First-principles data

According to HSE06, the (100) surface of WPt₃ (Pmmn) (4.5 Å thick) has a density of electronic states g(E) within roughly 0.2 eV on either side of the Fermi level of 0.505 states/eV per atom.
According to mBEEF, Sn₅Si₄Ge (Cm) has a density of electronic states g(E) within roughly 0.4 eV on either side of the Fermi level of 0.052 states/eV per atom.
At the r2SCAN+rVV10 level, the (11-20) surface of NaTl₂CrCl₆ (P-3m1) (13.8 Å thick) shows a magnetization M of 0.30 μB per atom.
According to GAM, the (100) surface of U₂Pd₂Sn (P4/mbm) (3.7 Å thick) (remark: doubtful: it includes the strain energy of another functional's geometry) has an E_surf of 1.29 J m-2.
According to PBEsol, neutral antisite Cu on the Sn sublattice (site 2 of 2) in Pd₁₂CuSn₃ (P4/mmm) (32-atom supercell, elemental reference states) has a formation energy E_f of 2.04 eV.
At the LDA level, the (010) surface of Cu₂InSeS₂ (Cc) (5.8 Å thick) (remark: doubtful) shows a WF of 5.77 eV.
At the r2SCAN level, SnPtGe (F-43m) shows an atomic volume of 20.5 Å^3/atom.
At the rev-vdW-DF2 level, a freestanding sheet of SrGe₂I₆ (C2/m) (1 layer thick) shows a heat of formation of -1.02 eV atom⁻¹.
According to PBEsol, the (001) surface of MnPt6Ni5 (P2/m) (12.9 Å film) has a density of electronic states g(E) within roughly 0.2 eV on either side of the Fermi level of 1.538 states/eV per atom, a spin polarisation near the Fermi level of -24.37 % and a maximum spin magnetic moment on a single atom of 3.338 μB.
According to PBEsol+DMFT, Al replacing Si in CuSiO₃ (Pmma) (25% Al doping) (remark: not the ground state) has a maximum long-time d-shell magnetic moment in the paramagnetic phase of 0.626 μB and a largest instantaneous d-shell moment m_inst of 0.907 μB.
In the lab, undoped CdS (sphalerite, F-43m) shows a band gap of 2.4 eV. According to HSE06, Lu replacing Cd in cubic CdS (F-43m) (1 of 16 replaced) has a calculated largest energy gap near the Fermi level of 2.130 eV and a calculated E_LUMO − E_HOMO of 0.000 eV.
According to r2SCAN+D3(BJ), Ag4CuIn (P4/mmm) has an atomic volume of 16.8 Å^3/atom.